First-principles data

r2SCAN+rVV10 run on C₂₆H₃₄Ag₂N₁₀O₆ in #2 finished: electron occupation of the 4d subshell per silver atom = 9.9, occupied Ag 4d band centre relative to the VBM = -1.87 eV, electron occupation of the 2p subshell per carbon atom = 2.6, occupied C 2p band centre relative to the VBM = -5.31 eV, electron occupation of the 2p subshell per oxygen atom = 4.7, occupied O 2p band centre relative to the VBM = -4.20 eV
DFT (r2SCAN) run on Na3AlCr2S6 in C2/m finished: electron occupation of the 3p subshell per aluminum atom = 1.7, electron occupation of the 3d subshell per chromium atom = 4.7, occupied Cr 3d band centre relative to the VBM = -1.77 eV, electron occupation of the 3p subshell per sulfur atom = 4.9, occupied S 3p band centre relative to the VBM = -2.40 eV